Computed values

## aqueous-phase [Sn(NH2OH)(OH)(H2O)2]+, distorted seesaw, singlet, ligand bound by 1 O on N, protonated at amine N; ligand, in any protonation state: hydroxylamine
B3LYP-D4/C-PCM with no outer waters results
bond length from Sn to the ligand's O on N: 2.202 Å
r(Sn-OH): 2.104 Å
shortest Sn–O_w bond distance: 2.532 Å
longest Sn–OH2 bond length: 2.575 Å